{"compound": "CrAl4Si2", "space_group": "Cmcm", "method": "r2SCAN", "highest Γ-point phonon frequency without LO–TO splitting [cm⁻¹]": 474, "wavenumber of the softest optical phonon [cm⁻¹]": -30}
{"compound": "LiCa7Y2BiS4F16", "space_group": "Cmmm", "method": "HSE06", "calculated E_g [eV]": 1.44}
{"compound": "gallium nitride", "space_group": "R3m", "method": "r2SCAN", "lattice thermal conductivity along the a axis at room temperature from the Boltzmann transport equation with r2SCAN [W/mK]": 192.56, "κ_ph(300 K) parallel to b from the Peierls–Boltzmann equation at the r²SCAN level [W/mK]": 192.56, "lattice contribution to the c-axis thermal conductivity at room temperature from Boltzmann transport theory at the r2SCAN level [W/mK]": 185.03, "Λ_50 at room temperature (phonon BTE, r2SCAN) [nm]": 313.3, "isotope-pure κ_ph at room temperature, averaged over directions (BTE, r2SCAN) [W/mK]": 262.67, "relative weight of four-phonon processes in the scattering of heat-conducting phonons at room temperature (r2SCAN Boltzmann transport) [%]": 5.5, "measured": "GaN (P63mc): thermal conductivity = 2 W/(cm K) (single crystal, 1e+18 carriers per cm³, in the basal plane, 298 K, n-type, laser flash), thermal conductivity = 200 W/(m K) (along c)"}
{"compound": "MnGeO4", "space_group": "Pmc2_1", "method": "r²SCAN+U", "E_form [eV/atom]": -1.84}
{"compound": "Ag3Cu3V2Te8", "space_group": "R3m", "method": "r2SCAN", "net magnetic moment μ [μB per atom]": 0.00}
{"compound": "CaCu4Au", "space_group": "P-6m2", "method": "r2SCAN", "E_form [eV/atom]": -0.23}
{"compound": "AgAl3Sb2Te2", "space_group": "P-4m2", "system": "carriers: holes", "method": "PBEsol, with HSE06's band energies", "relative contribution of acoustic modes to the resistivity of holes, to the nearest 5% [%]": 5, "valence-band DOS mass m*_DOS based on HSE06 band energies [mₑ]": 0.36}
{"compound": "Ba2TaNbO6", "space_group": "Fm-3m", "method": "G0W0 from r²SCAN", "G0W0/r2SCAN relative band narrowing at E_F [%]": 6, "occupied band width W_occ (G0W0 starting from r²SCAN) [eV]": 1.09, "G0W0 quasiparticle weight at the Fermi level (r2SCAN starting point)": 0.63}
{"compound": "CsCu3S3", "space_group": "Pm-3n", "method": "r2SCAN", "volume [A^3/atom]": 19.8}
{"compound": "Ti4B2S3", "space_group": "P-6m2", "method": "r2SCAN", "shear modulus [GPa]": 146, "tensile modulus [GPa]": 344}
{"compound": "CaAg6", "space_group": "I4/mmm", "method": "r2SCAN", "phonon-limited resistivity at room temperature along the most conductive direction (r2SCAN) [micro-ohm cm]": 5.87, "maximum-to-minimum directional resistivity ratio from the r²SCAN functional": 1.37, "r2SCAN electron-phonon resistivity at 77 K in the Ziman approximation [micro-ohm cm]": 1.32, "phonon-limited temperature coefficient of resistivity α (r2SCAN, 300 K) [% per K]": 0.345, "τ_Drude (300 K, r2SCAN) [fs]": 19.0, "Drude plasma frequency calculated with r2SCAN [eV]": 6.32}
{"compound": "YScTe2Se2", "space_group": "P2_1/c", "method": "r2SCAN", "volume [A^3/atom]": 27.9}
{"compound": "PbHg3Au8O16", "space_group": "P-4", "method": "r²SCAN+rVV10", "net magnetic moment μ [μB per atom]": 0.00}
{"compound": "Tl4Ge7S3", "space_group": "P-3m1", "method": "r²SCAN+rVV10", "compression modulus [GPa]": 35}
{"compound": "Rb6In23Sb17", "space_group": "P3", "method": "r²SCAN+rVV10", "shear modulus [GPa]": 15, "tensile modulus [GPa]": 40}
{"compound": "Al3Te5(100) surface", "space_group": "Pmma", "method": "r2SCAN", "ionization energy [eV]": 4.84}